Compound, Symmetry, Theory, Unit cell dimension a [Å], c-axis lattice parameter [Å], Mass density [g/cm3], Average nearest-neighbor distance [Å], Minimum interatomic distance [Å]
tetragonal Co-Ni compound CoNi, No. 123, PBEsol, 2.445, 10.41, 9.411, 2.445, 2.444